Simulation summary

When an O atom (bonded to 1 Ga and 3 Zn; 3.65 Å from the defect) at an O vacancy (charge 0; the missing O was bonded to 2 Ga and 2 Zn; nearest metals Ga at 1.2 Å, Zn at 1.8 Å, Zn at 1.9 Å, Ga at 2.6 Å and Ga at 2.9 Å) in a-InGaZnO4 (low density, 5.53 g/cc) is calculated with HSE06 on r2SCAN geometries (remark: such values missed their lab check; a learned potential made the glass), the quadrupole coupling C_Q of ¹⁷O is -1.34 MHz.
We ran r2SCAN on an In atom (neighbours O at 2.10, 2.24, 2.26, 2.27, 2.31 and 2.35 Å; nearest metal Ga at 3.10 Å; 4.53 Å from the defect) at an O vacancy (charge +1; the missing O was bonded to 2 In and 1 Ga; nearest metals In at 2.0 Å, In at 2.1 Å, Ga at 2.8 Å, Zn at 3.7 Å and Ga at 3.8 Å) in amorphous In-Ga-Zn oxide (In:Ga:Zn = 2:1:1) (remark: a learned potential made the glass; this form is never the stable one in HSE06) and found that its net s spin on the atom (in its PAW sphere) is 0.001 electrons, its net p spin on the atom (in its PAW sphere) is 0.000 electrons and its net d spin on the atom (in its PAW sphere) is 0.000 electrons.
We ran PBE0-D3(BJ) on the gas-phase reaction GeH3(nPr) → GeH2 + C3H8 and found that its magnitude of the transition state's imaginary frequency is 1155 cm-1, its Ge-H distance in the transition state (breaking bond) is 1.532 Å, its Ge-C distance in the transition state (breaking bond) is 2.330 Å and its C-H distance in the transition state (forming bond) is 1.669 Å.
We ran optB88-vdW on rev-vdW-DF2 geometries on an ordered monolayer of the aminosilane C22H49NSi (O-H* + R-SiMe2(NMe2) → O-SiMe2R* + HNMe2, R = octadecyl) on β-Si3N4(0001) terminated with 6.0 OH nm⁻² and 6.0 NH nm⁻² (2 molecules per nm², 1 per cell) (remark: not checked against measurements) and found that its reaction energy per molecule (from the uncoated surface and the gas, negative if favourable) is -2.85 eV.
We ran r2SCAN+rVV10 on the band of the Si-O stretch of OH bonded to Si (mixed with the motion of the slab's own bonds; the lower in wavenumber of 2 such; one mode per cell) at the reacting site after the step O-H* + SiMe3(NMe2) → O-SiMe2(NMe2)* + CH4 on a-SiO2 terminated by OH at an areal density of 4.1 nm⁻² (1.5 nm² cell) (remark: not checked against measurements; one small patch, and a learned potential made the glass; noisy force constants; the product may have lower forms) and found that its infrared intensity (per cell, field normal to the surface) is 6.8 km/mol.
We ran HSE06 (relaxed in HSE06) on interstitial O in amorphous In-Ga-Zn-O with an In:Ga:Zn atomic ratio of 1:4:1 (at a site where it rests at charge 0 as a peroxide ion, with O bonded to Ga at 1.84 Å, Zn at 2.04 Å, and O bonded to In at 2.22 Å, Ga at 2.28 Å) (remark: a learned potential made the glass; not checked against measurements, and a related check on crystals missed; one site in one model; includes a lasting rearrangement of the glass) and found that its transition level above valence band (0/-2) is 1.22 eV.
When Cu on a lattice site in cubic diamond (carbon) (net spin 3 μB at charge 0 and 2 μB at charge -1) is calculated with HSE06 (remark: such values missed their lab check), the relaxation energy (charge 0, from the geometry of charge -1) is 0.19 eV, the Huang Rhys factor (charge 0, from the geometry of charge -1) is 4.1, the effective phonon energy (charge 0, along the 0/-1 configuration coordinate) is 46 meV, the relaxation energy (charge -1, from the geometry of charge 0) is 0.17 eV, the Huang Rhys factor (charge -1, from the geometry of charge 0) is 3.8 and the effective phonon energy (charge -1, along the 0/-1 configuration coordinate) is 45 meV.
When a dangling bond on a Ge atom back-bonded to two Ge and one Si, near the interface between SiO2 and unstrained Si0.25Ge0.75(001) (0.5 Å into the Si0.25Ge0.75 from interface 2) is calculated with HISS (remark: one site in one model; one charge is only metastable; the same calculation in HSE06 failed its lab check on Si and SiC), the transition level above valence band of Si0.25Ge0.75 (+1/0) is -0.44 eV.
When C6H6 overlayer on tetragonal WSi2(112) with Si termination (1.66 nm² cell) is calculated with rev-vdW-DF2, the work function (0.6 per nm²) is 4.34 eV, the mean Bader charge per adsorbate (0.6 per nm²) is -1.00 e, the work function (1.2 per nm²) is 4.21 eV, the mean Bader charge per adsorbate (1.2 per nm²) is -1.02 e, the work function (1.8 per nm²) is 4.19 eV and the mean Bader charge per adsorbate (1.8 per nm²) is -1.02 e.
When substitutional Sn on the Al site in alpha-aluminum fluoride is calculated with r2SCAN with HSE06 band edges (remark: this method missed its lab check on levels), the zero phonon line (hole capture at charge 0) is 6.46 eV, the relaxation energy (hole capture at charge 0) is 2.18 eV, the mean phonon energy (hole capture at charge 0) is 70 meV, the lower bound on the Huang Rhys factor (hole capture at charge 0) is 31.1, the classical barrier to nonradiative capture (hole capture at charge 0) is 2.10 eV and the emission width at 300 K (hole capture at charge 0) is 0.99 eV.
When MeSO3H adsorbed on bare θ-TaN(0001), ending in Ta (coverage 1.12 per nm², intact) is calculated with vdW-DF2 (remark: the surface is metastable, as it has a lower form; at best metastable, as a reacted form is lower in r2SCAN+rVV10), the shortest bond from adsorbate O to surface Ta is 2.22 Å.
We ran r2SCAN-D4//ωB97X-D3(BJ) on the gas-phase electron-impact dissociative ionization SiH2FBr + e⁻ → Br⁺ + SiH2F + 2e⁻ (remark: not checked against measurements) and found that its thermochemical threshold energy at 0 K is 15.88 eV.
When a C atom (bonded to 3 H and N; one of 6 alike) of intact adsorbed SiH(NMe2)3 on p(2×2) asymmetric-dimer reconstruction of clean Si(100) (coverage 0.85 per nm²) is calculated with PBEsol ΔSCF on r2SCAN+rVV10 geometries (remark: its lab check passed, but had no case like this; at best metastable, as a reacted form is lower), the core-level C 1s binding energy (from the vacuum level of the adsorbate-free surface, calibrated to one measured line) is 292.49 eV.
When W(110) with adsorbed Al(CH3)3F is calculated with rev-vdW-DF2 (remark: a pose with a barely broken bond is lower; some starts fell apart, so it may be short-lived), the shortest bond from adsorbate Al to surface W is 3.06 Å, the shortest bond from adsorbate C to surface W is 2.40 Å, the shortest bond from adsorbate H to surface W is 2.10 Å, the shortest bond from adsorbate F to surface W is 2.15 Å, the longest Al-C bond length within the adsorbate is 2.05 Å and the C-H bond length within the adsorbate is 1.14 Å.
We ran r2SCAN on an In atom (neighbours O at 2.09, 2.14, 2.17, 2.18, 2.20 and 2.27 Å; nearest metal Zn at 3.03 Å; 4.89 Å from the defect) at an O vacancy (charge +1; the missing O was bonded to 1 In, 1 Ga and 1 Zn; nearest metals In at 1.9 Å, Zn at 2.0 Å, Ga at 2.7 Å, Zn at 3.4 Å and Ga at 3.5 Å) in a-In–Ga–Zn–O with cation ratio In:Ga:Zn = 1:2:1 (remark: a learned potential made the glass; it may ionize in a larger cell; this form is never the stable one in HSE06) and found that its net s spin on the atom (in its PAW sphere) is 0.003 electrons, its net p spin on the atom (in its PAW sphere) is 0.001 electrons and its net d spin on the atom (in its PAW sphere) is 0.001 electrons.
When Ga(NMe2)3 adsorbed on hydroxylated α-Al2O3(0001), with 15.3 bridging OH per nm² (coverage 0.73 per nm², intact) is calculated with HSE06-D3//r2SCAN+rVV10 (remark: not checked against measurements; counts from the monomer, though the vapour can be largely dimers), the adsorption energy (negative if bound) is -1.72 eV.
We ran PBEsol on a (111)-oriented SrTiO3/LaAlO3 perovskite superlattice (1 and 1 cation planes in turn, stress-free, space group I-4) (remark: not checked against measurements; its symmetry isn't settled) and found that its lowest zone-center optical phonon (40-atom cell, no LO-TO splitting) is 20 cm-1 and its highest zone-center optical phonon (40-atom cell, no LO-TO splitting) is 785 cm-1.
We ran HISS on a Ga dangling bond (backed by two As and one O) with added F near the interface of Al2O3 on cation-terminated In0.5Ga0.5As(001) (0.3 Å into the In0.5Ga0.5As from interface 2, the lower cation-terminated (001) face of In0.5Ga0.5As against Al2O3) (remark: one site in one model; the site was built around H, so may be tight; a lower structure may be missing; the passivant also bonds to other atoms; not checked against measurements) and found that its binding energy (positive if bound) relative to a free F atom (charge 0 before and after) is 5.58 eV, its binding energy (positive if bound) relative to a free F atom (Fermi level at the VBM of In0.5Ga0.5As) is 4.19 eV, its binding energy (positive if bound) relative to a free F atom (Fermi level at mid-gap of In0.5Ga0.5As) is 4.61 eV and its binding energy (positive if bound) relative to a free F atom (Fermi level at the CBM of In0.5Ga0.5As) is 5.03 eV.
We ran HSE06 ΔSCF on r2SCAN+rVV10 geometries on a C atom (in C6H6N; bonded to H and 2 C; one of 5 alike) of the adsorbed product of the step OH* + aniline → NHPh* + H2O on hydroxylated w-ZnO(0001) with a bridging OH coverage of 5.6 nm⁻² (coverage 0.92 per nm²) (remark: not checked against measurements; the slab has an unscreened polarization field; the product may have lower forms) and found that its core-level C 1s binding-energy shift (relative to C bonded to H and 2 C in gaseous aniline, 1.39 and 1.40 Å from its heavy neighbours) is -2.41 eV.
We ran RPBE//rev-vdW-DF2 on the elementary step CH3CCHCCH* → CH2CCHCCH* + H* at the Al/Ir-terminated (110) surface of IrAl and found that its activation barrier from the adsorbed reactant is 1.06 eV.
When an isolated pair of neutral Sr and La atoms (lowest electronic state found, head-on collision, by centre-of-mass energy) is calculated with scalar-relativistic LDA (remark: not checked against measurements), the distance of closest approach (at 1 eV) is 2.319 Å, the distance of closest approach (at 3 eV) is 2.131 Å, the distance of closest approach (at 10 eV) is 1.862 Å, the distance of closest approach (at 30 eV) is 1.580 Å, the distance of closest approach (at 100 eV) is 1.254 Å and the distance of closest approach (at 300 eV) is 0.965 Å.
When a pair of neutral In and Os atoms in vacuum (lowest electronic state found, relative to the separate atoms) is calculated with scalar-relativistic Hartree-Fock (remark: not checked against measurements; lacks spin-orbit coupling, which matters here), the interaction energy (1.8 Å apart) is 11.13 eV, the interaction energy (2 Å apart) is 4.723 eV, the interaction energy (2.2 Å apart) is 1.484 eV and the interaction energy (2.4 Å apart) is 0.104 eV.
When the reaction Hf* + 4 CH3SH(g) → Hf vacancy holding 4 H + Hf(SCH3)4(g) at a top Hf atom (originally bonded to 6 O) on m-HfO2(-111), clean surface (1.31 nm² cell) is calculated with HSE06-D3(BJ)//r2SCAN+rVV10 (remark: r2SCAN+rVV10 missed its lab check on which materials etch; the last uptake includes an O atom's return to its site), the overall reaction energy per atom removed is 1.14 eV.
When an O atom (bonded to 2 Al at 1.87 to 1.89 Å and 2 Zr at 2.19 to 2.21 Å; 0.4 Å into the amorphous ZrO2 from the interface) in a stack of a-ZrO2/a-Al2O3 stack is calculated with PBEsol ΔSCF on HSE06 geometries (remark: atoms' shifts narrowly missed their lab check; one small model of the interface), the core-level O 1s binding-energy shift (relative to the mean line inside the amorphous ZrO2) is 0.57 eV, the initial-state part of the O 1s shift (relative to the mean line inside the amorphous ZrO2) is -0.02 eV and the final-state (screening) part of the O 1s shift (relative to the mean line inside the amorphous ZrO2) is 0.59 eV.
We ran r2SCAN on an O atom (bonded to 2 In, 1 Ga and 1 Zn at 1.87 to 2.57 Å) in amorphous In-Ga-Zn oxide (In:Ga:Zn = 3:1:2) (defect-free, quenched sample 7) (remark: such values missed their lab check; a learned potential made the glass; the sign means little, as η is near 1) and found that its quadrupole coupling C_Q of ¹⁷O is -2.60 MHz and its field-gradient asymmetry η is 0.97.
We ran optB88-vdW//rev-vdW-DF2 on formation of cyclo[C(C)CHCHCHCH]* and H* from cyclo[C(CH)CHCHCHCH]* on the Ru(0001) facet (remark: the same calculation in rev-vdW-DF2 missed its lab check) and found that its activation barrier from the adsorbed reactant is 0.42 eV.
We ran DD-PBE0 + transition-state theory with r2SCAN prefactors on oxygen vacancy in amorphous In–Ga–Zn–O (In:Ga:Zn = 2:1:2) (161-atom sample no. 1) (remark: a learned potential made the glass; not checked against measurements; corrected for the glass's own relaxation) and found that its activation energy of the defect's diffusivity (charge +2, 100 to 400 °C) is 1.22 eV and its log10 of the diffusivity's Arrhenius prefactor in cm²/s (charge +2, 100 to 400 °C) is -2.3.
We ran LDA on Sr and Sn co-doped wurtzite AlN (4.17% and 4.17% of cation sites, respectively) (stress-free, one quasi-random Al44Sr2Sn2N48 cell) (remark: the same calculation in r2SCAN+rVV10 missed its lab check) and found that its optical permittivity perpendicular to c is 4.72 and its optical permittivity along c is 4.91.
When adsorbed H2S on bare Cu(111) (coverage 1.14 per nm², intact) is calculated with RPA@PBEsol//r2SCAN+rVV10 (remark: this method missed its lab check), the adsorption energy (negative if bound) is -0.31 eV.
We ran scalar-relativistic LDA on an isolated pair of neutral Na and P atoms (lowest electronic state found, relative to the separate atoms) (remark: not checked against measurements) and found that its interaction energy (1.4 Å apart) is 9.157 eV, its interaction energy (1.5 Å apart) is 6.575 eV, its interaction energy (1.6 Å apart) is 4.714 eV, its interaction energy (1.8 Å apart) is 1.685 eV, its interaction energy (2 Å apart) is -0.086 eV and its interaction energy (2.2 Å apart) is -1.129 eV.
When gas-phase silyl group transfer between Co(CH2CHCH2)(CO)3 and SiH2Cl2 producing Co(SiHCl2)(CO)3 and CH3CHCH2 is calculated with CCSD(T)//ωB97X-D3(BJ) (remark: not checked against measurements; a large T1 diagnostic), the reaction enthalpy at 298 K is 34.8 kJ/mol.
When a Mg atom (bonded to 10 C) of gaseous bis(cyclopentadienyl)magnesium (MgCp2) (isolated molecule) is calculated with PBEsol ΔSCF on r2SCAN+rVV10 geometries (remark: its lab check passed, but lacked some of these elements; its calibration, in a metal, may not carry over), the core-level Mg 2p3/2 binding energy (from the vacuum level, calibrated to one measured line) is 56.50 eV.